Computed values

Crystal; Space group; System; Method; Remark; Result
GaTa2C MAX phase; P6_3/mmc; point defect Li(Ta), 1 in 16; r2SCAN+SOC; -; density of states within about 0.4 eV of the Fermi level 0.301 states/eV per atom
hexagonal Fe6Ge2P; P-62m; -; HSE06 hybrid DFT; -; "density of states within about 0.4 eV of the Fermi level 0.317 states/eV per atom; spin polarisation near the Fermi level -2.78 %; largest spin moment on one atom 2.943 μB"
hexagonal Al5Mo; P6_322; point defect Ti(Al) (site 3 of 3), 1 in 30; GAM; -; density of states within about 0.4 eV of the Fermi level 0.255 states/eV per atom
monoclinic Al2NiPt3; C2/m; point defect Ag(Pt) (next to 6 Al, 2 Ni and 4 Pt), 1 in 18; r2SCAN meta-GGA; -; density of states within about 0.4 eV of the Fermi level 0.363 states/eV per atom
tetragonal CuPt2Mo4Nb; P-4m2; point defect Ag(Cu), 1 in 4; HSE06 hybrid DFT; -; density of states within about 0.4 eV of the Fermi level 0.563 states/eV per atom
hexagonal Co4LaB; P6/mmm; -; DFT (PBEsol); -; "density of states within about 0.4 eV of the Fermi level 1.145 states/eV per atom; spin polarisation near the Fermi level -53.91 %; largest spin moment on one atom 1.618 μB"
monoclinic WNb2TiC2; Pm; point defect Si(C) (next to 5 Nb and 1 Ti), 1 in 8; DFT (PBEsol); -; density of states within about 0.4 eV of the Fermi level 0.545 states/eV per atom
rhombohedral Tl2Pd3S2; R-3m; -; HSE06 hybrid DFT; -; density of states within about 0.4 eV of the Fermi level 0.397 states/eV per atom
tetragonal Zn2PtPd3; P4/mmm; -; WC; -; density of states within about 0.4 eV of the Fermi level 0.641 states/eV per atom
monoclinic Pt3Ba; C2/m; neutral point defect V(Pt) (site 2 of 3), 36-atom cell; DFT (PBEsol); -; density of states within about 0.4 eV of the Fermi level 0.548 states/eV per atom
tetragonal Mo8Ti; I4/mmm; neutral point defect Ti(Mo) (next to 6 Mo and 2 Ti), 27-atom cell; GAM; -; density of states within about 0.4 eV of the Fermi level 0.605 states/eV per atom
orthorhombic SnGe4; Imma; point defect Ga(Sn), 1 in 6; DFT-LDA; -; density of states within about 0.4 eV of the Fermi level 0.130 states/eV per atom
tetragonal Ga3Au4CaSr2; P-4m2; neutral point defect V(Sr), 30-atom cell; r2SCAN+SOC; -; density of states within about 0.4 eV of the Fermi level 0.457 states/eV per atom
cubic Nb6TeSe; Pm-3; -; HSE06 hybrid DFT; -; "density of states within about 0.4 eV of the Fermi level 0.420 states/eV per atom; energy of mixing from Nb3Te and Nb3Se in the Pm-3n structure 17.91 meV/atom"
RhCo4; P-6m2; Ru substituting for Rh, 25% Ru; DFT (PBEsol); -; "density of states within about 0.4 eV of the Fermi level 1.121 states/eV per atom; spin polarisation near the Fermi level -25.10 %; net spin moment of the cell 26.84 μB; largest spin moment on one atom 1.847 μB"
trigonal MoNb2Se2Te4; P3m1; point defect P(Se) (site 2 of 2), 25% P; DFT-LDA; -; density of states within about 0.4 eV of the Fermi level 0.617 states/eV per atom
orthorhombic CuAg7; Cmmm; neutral point defect V(Ag) (next to 12 Ag), 32-atom cell; r2SCAN+D3(BJ)-ATM; doubtful; density of states within about 0.4 eV of the Fermi level 0.245 states/eV per atom
orthorhombic Ni3ZrHf2Mg3; Amm2; -; DFT (PBEsol); -; "density of states within about 0.4 eV of the Fermi level 0.832 states/eV per atom; energy of mixing from MgZrNi and MgHfNi in the P-62m structure 0.085 meV/atom"
YbNi4P2; P42/mnm; neutral Ni vacancy, 28-atom cell; DFT-LDA; -; density of states within about 0.4 eV of the Fermi level 0.693 states/eV per atom
orthorhombic Pd4BaB; Pnma; neutral point defect Pd(i), 24-atom cell; r2SCAN meta-GGA; -; density of states within about 0.4 eV of the Fermi level 0.277 states/eV per atom
triclinic Ni3B; P1; point defect Cu(Ni) (next to 3 B and 10 Ni), 1 in 24; DFT (PBEsol); -; density of states within about 0.4 eV of the Fermi level 0.833 states/eV per atom
CoPtSe4; -; sheet; DFT (PBEsol); -; density of states within about 0.4 eV of the Fermi level 0.788 states/eV per atom
orthorhombic Cu2Ti(0 1 0) slab; Cmcm; 6.8 Å film; HSE06 hybrid DFT; -; density of states within about 0.4 eV of the Fermi level 0.448 states/eV per atom
monoclinic Mo4NbSSe9; Cm; -; r2SCAN+D3(BJ); -; density of states within about 0.4 eV of the Fermi level 0.341 states/eV per atom
K3HfTa2O9; P-3m1; neutral C interstitial, 45-atom cell; r2SCAN+SOC; doubtful: the average over energy may be far from the value at the Fermi level itself, and can even change the other way; density of states within about 0.4 eV of the Fermi level 0.061 states/eV per atom
orthorhombic IrNb; Pmma; point defect Cu(Nb) (site 2 of 2), 1 in 12; vdW-DF3-opt2; -; density of states within about 0.4 eV of the Fermi level 0.782 states/eV per atom
trigonal SnIr; P-3m1; point defect Lu(Sn), 1 in 18; HSEsol; -; density of states within about 0.4 eV of the Fermi level 0.293 states/eV per atom
CaIrGaSn; Cmc21; As substituting for Sn, 1 in 8; r2SCAN meta-GGA; -; density of states within about 0.4 eV of the Fermi level 0.413 states/eV per atom
trigonal Al3PtHf3Ge2; P31m; neutral point defect Pt(Hf), 27-atom cell; SG4; -; density of states within about 0.4 eV of the Fermi level 0.504 states/eV per atom
orthorhombic Au4AgBa2Sb3; C222; point defect Pt(Au) (site 3 of 3), 1 in 12; MS-PBEl; -; density of states within about 0.4 eV of the Fermi level 0.307 states/eV per atom
CrPd5P; P4/mmm; C substituting for P, 1 in 4; PBEsol+SOC; -; "density of states within about 0.4 eV of the Fermi level 0.707 states/eV per atom; net spin moment of the cell 12.89 μB; largest spin moment on one atom 3.117 μB; largest orbital moment on one atom, in size 0.023 μB"
trigonal Zn3Ni2PtZr3; P31m; neutral point defect Zn(Zr), 27-atom cell; SOGGA; -; density of states within about 0.4 eV of the Fermi level 0.691 states/eV per atom